Simulation summary

When hexagonal Ni$_2$Si is calculated with DFT-r2SCAN, the ρλ along the worst axis is 10.2 ×10⁻¹⁶ Ω m².

We ran DFT-r2SCAN on CaMgPt2Ga2 (P-3m1) and found that its ρλ along the worst axis is 20.6 ×10⁻¹⁶ Ω m².

We ran DFT-r2SCAN on Sr$_2$Ag$_2$Al (C2/m, No. 12) and found that its ρλ along the worst axis is 40.5 ×10⁻¹⁶ Ω m².

When MgZrZn (P4mm, No. 99) is calculated with DFT-r2SCAN, the ρλ along the worst axis is 74.3 ×10⁻¹⁶ Ω m².